MgTiF6 [C2/m] was studied in LDA (remark: doubtful), where its hole effective mass (harmonic mean over directions) equals 3.522 m0.

InAl3P3Sb [Pmm2] was studied in SG4, where its hole effective mass (harmonic mean over directions) equals 0.256 m0, its G<sub>VRH</sub> equals 35.30 GPa, its Hill Young's modulus E<sub>H</sub> equals 91.24 GPa, its ν<sub>H</sub> equals 0.292 and its Vickers hardness (empirical model) equals 5.330 GPa.

K<sub>2</sub>SrMgP<sub>2</sub> [P-4m2, no. 115] was studied in TASK (remark: doubtful), where its hole effective mass (harmonic mean over directions) equals 6.526 m0.

ordered Ga<sub>0.6</sub>Al<sub>0.4</sub>As<sub>0.8</sub>Sb<sub>0.2</sub> [Imm2, no. 44] was studied in WC, where its hole effective mass (harmonic mean over directions) equals 0.106 m0.

Within r²SCAN, RbIrS2 [R3m] is found to have a hole effective mass (harmonic mean over directions) of 0.969 m0.

BaMg<sub>3</sub>O<sub>4</sub> [Cmmm, no. 65] was studied in BEEF-vdW, where its hole effective mass (harmonic mean over directions) equals 1.125 m0.

silicon diselenide [I-42d, no. 122] was studied in GGA-PBEsol (remark: doubtful), where its hole effective mass (harmonic mean over directions) equals 0.480 m0.

Within GFN1-xTB (tight binding), SnSi9 [I-4] is found to have a hole effective mass (harmonic mean over directions) of 0.274 m0, a G<sub>VRH</sub> of 43.44 GPa, a Hill Young's modulus E<sub>H</sub> of 111.5 GPa, an elastic stiffness c11 of 135.4 GPa and an elastic stiffness c12 of 56.48 GPa.